Simulation summary

At the GGA-PBEsol level, the point defect Se_S in Y₃InS (Cmcm, orthorhombic) (1 in every 6 substituted) shows a density of states within about 0.4 eV of the Fermi level of 0.751 states/eV per atom. According to vdW-DF-cx, the point defect Sb_N (site 2 of 2) in orthorhombic ZnSiN₂ (1 in every 16 substituted) (remark: doubtful: it includes the strain energy of another functional's geometry) has a substitution energy of 7.33 eV. At the r2SCAN+rVV10 level, the (11-20) surface of CoCu3Al6 (P3m1) (6.1 Å film) shows a surface energy of 1.67 J/m2. At the HSE level, ZrIrPdAl (F4̄3m, cubic) shows a density of states within about 0.2 eV of the Fermi level of 0.422 states/eV per atom and a mean Fermi velocity of 6.086 10⁵ m/s. At the GGA-PBEsol level, the point defect Si_Hg in β-HgS (F4̄3m, cubic) (1 in every 27 substituted) (remark: doubtful) shows a substitution energy of -0.05 eV. According to HSE, the point defect Ga_Pt in Sr₂PtPd₃ (R3̄m, rhombohedral) (1 in every 4 substituted) has a density of states within about 0.4 eV of the Fermi level of 0.341 states/eV per atom. According to r2SCAN-L, the (1 1 0) surface of RuNi₄Ga₅ (P4/mmm, tetragonal) (t_film = 6.2 Å) has a work function of 4.71 eV. According to v2-sregTM, the (1 0 0) surface of Ni₅Ge (Cmmm, orthorhombic) (t_film = 7.1 Å) has a density of states within about 0.2 eV of the Fermi level of 1.001 states/eV per atom, a spin polarisation near the Fermi level of -44.26 % and a largest spin moment on one atom of 0.503 μB.